Simulation summary

Crystal  System  Theory  Remark  298 K enthalpy referenced to the isolated reactants [kJ mol⁻¹]
product complex of the gas-phase reaction Si(CH3)3(N(CH3)2) + HOSiH2OSiH2OH → Si(CH3)3(OSiH2OSiH2OH) + HN(CH3)2  singlet; path: proton relay through the neighboring OH; second reactant: a molecular model of a pair of neighbouring silanols; surface modeled: silica  PBE0-D3(BJ)//ωB97X-D3(BJ)  not checked against measurements  -126.8
reactant complex of the gas-phase oxidative addition Ru(C2H5)Cp(CO) + HCl → RuH(C2H5)CpCl(CO)  2S+1 = 1  ωB97M-V//ωB97X-D3(BJ)  not checked against measurements  -27.6
product complex for the gas-phase ligand-exchange reaction HfCl4 + Al(C2H5)3 → Hf(C2H5)Cl3 + Al(C2H5)2Cl  2S+1 = 1  PBE0-D3(BJ)//ωB97X-D3(BJ)  not checked against measurements  -89.2
the product complex of the gas-phase abstraction PtF6 + CH3 → PtF5 + CH3F  doublet  ωB97M-V//ωB97X-D3(BJ)  not checked against measurements; strong spin-orbit coupling is left out  -414.2
the reactant complex of the gas-phase abstraction In(CH3)3 + H → In(CH2)(CH3)2 + H2  doublet  r²SCAN-D4//ωB97X-D3(BJ)  not checked against measurements  -68.9
HfI4···SiH(OSiH3)3 reactant complex on the gas-phase pathway to HfHI3 + SiI(OSiH3)3  singlet; second reactant: a molecular model of a hydride; surface modeled: silica  ωB97M-V//ωB97X-D3(BJ)  not checked against measurements  -42.5
product complex of the gas-phase oxygen transfer RhCl(CO) + N2O → RhOCl(CO) + N2  triplet electronic state  PW6B95-D3(BJ)//ωB97X-D3(BJ)  not checked against measurements  -156.4
reactant complex of the gas-phase reaction Si(CH3)3(OCH3) + Si(OH)3(Si(OH)3) → Si(CH3)3(Si(OH)3) + Si(OH)3(OCH3)  singlet; second reactant: a molecular model of an oxygen vacancy, which is an Si-Si bond; surface modeled: silica  PW6B95-D3(BJ)//ωB97X-D3(BJ)  not checked against measurements  -36.6